diffusion Monte Carlo on cohesion (with LDA's fixed nodes, against r2SCAN+rVV10) predicts that Be₂SbO₃F (space group R3) has a DMC correction to E_coh of -0.21 eV atom⁻¹. diffusion Monte Carlo on cohesion (with LDA's fixed nodes, against r2SCAN) predicts that orthorhombic BaSi₂ has a DMC correction to E_coh of -0.18 eV atom⁻¹. diffusion Monte Carlo on cohesion (with LDA's fixed nodes, against r2SCAN+rVV10) gives BrF (space group P2₁2₁2₁) a DMC correction to E_coh of -0.26 eV atom⁻¹. diffusion Monte Carlo on cohesion (with LDA's fixed nodes, against r2SCAN) gives NaSbN2 (space group I-42d) a DMC correction to E_coh of 0.12 eV atom⁻¹. diffusion Monte Carlo on cohesion (with LDA's fixed nodes, against r2SCAN) gives Si₂B₁₁P (space group Cm) a DMC correction to E_coh of -0.12 eV atom⁻¹. diffusion Monte Carlo on cohesion (with LDA's fixed nodes, against r2SCAN+rVV10) predicts that Al(H₂PO₄)₃ (space group R3c) has a DMC correction to E_coh of -0.03 eV atom⁻¹. diffusion Monte Carlo on cohesion (with LDA's fixed nodes, against r2SCAN+rVV10) gives barium phosphide (BaP) (space group P6̄2m) a DMC correction to E_coh of -0.34 eV atom⁻¹. diffusion Monte Carlo on cohesion (with LDA's fixed nodes, against r2SCAN) gives strontium aluminum carbide (SrAlC₂) (space group R3̄m) a DMC correction to E_coh of -0.02 eV atom⁻¹. diffusion Monte Carlo on cohesion (with LDA's fixed nodes, against r2SCAN+rVV10) gives BO (space group Pnnm) a DMC correction to E_coh of -0.16 eV atom⁻¹. diffusion Monte Carlo on cohesion (with LDA's fixed nodes, against r2SCAN) predicts that BaClF₅ (space group I4/mcm) has a DMC correction to E_coh of -0.34 eV atom⁻¹. diffusion Monte Carlo on cohesion (with LDA's fixed nodes, against r2SCAN) gives Ca5P8 (space group C2/m) a DMC correction to E_coh of -0.22 eV atom⁻¹. diffusion Monte Carlo on cohesion (with LDA's fixed nodes, against r2SCAN) predicts that Cs₂₀P₆TeCl₁₄ (space group P3̄) has a DMC correction to E_coh of 0.08 eV atom⁻¹. diffusion Monte Carlo on cohesion (with LDA's fixed nodes, against r2SCAN) gives MgB₂C₆ (space group P2₁/c) a DMC correction to E_coh of -0.12 eV atom⁻¹. diffusion Monte Carlo on cohesion (with LDA's fixed nodes, against r2SCAN) predicts that scandium carbide (Sc₄C₃) (space group I4̄3d) has a DMC correction to E_coh of -0.24 eV atom⁻¹. diffusion Monte Carlo on cohesion (with LDA's fixed nodes, against r2SCAN) predicts that Mg₃Be₄CO₂N₂ (space group R3̄m) has a DMC correction to E_coh of -0.18 eV atom⁻¹. diffusion Monte Carlo on cohesion (with LDA's fixed nodes, against r2SCAN) gives Ba₃(BO₃)₂ (space group R3̄c) a DMC correction to E_coh of -0.11 eV atom⁻¹.